First-principles data

Formula & Symmetry & Functional & Arithmetic mean of the Voigt and Reuss shear moduli [GPa] & Young's modulus (Voigt–Reuss–Hill average) [GPa] & Maximum zone-centre vibrational frequency of the computational cell [cm⁻¹] & ν (Hill average) & Polycrystalline P-wave velocity [km/s] & Transverse sound velocity vt of the polycrystalline aggregate [km/s] \\
\hline
Al12CoNi2 & C2/m, #12 & PET-OMat-S (machine-learned potential) & 45.45 & 117.8 & 392.6 & 0.296 & 6.580 & 3.544 \\